DFT results

Co3Ga (space group #139); r2SCAN + SOC; magnetocrystalline anisotropy energy per unit volume -0.17 MJ/m³; magnetocrystalline anisotropy energy -0.016 meV per magnetic atom
NbMn4Ni15 (space group #123); r2SCAN + SOC; magnetocrystalline anisotropy energy per unit volume -0.059 MJ/m³; magnetocrystalline anisotropy energy -0.0060 meV per magnetic atom
YCo4Zn8 (space group I4/mmm); r2SCAN + SOC; magnetocrystalline anisotropy energy per unit volume 0.35 MJ/m³; magnetocrystalline anisotropy energy 0.10 meV per magnetic atom; μ₀H_K 2.5 T; hardness parameter κ 1.84; theoretical maximum energy product 26 kJ/m³
Mn2Si (space group #189); r2SCAN + SOC; magnetocrystalline anisotropy energy per unit volume 0.065 MJ/m³; magnetocrystalline anisotropy energy 0.0079 meV per magnetic atom; μ₀H_K 0.092 T; hardness parameter κ 0.16; theoretical maximum energy product 123 kJ/m³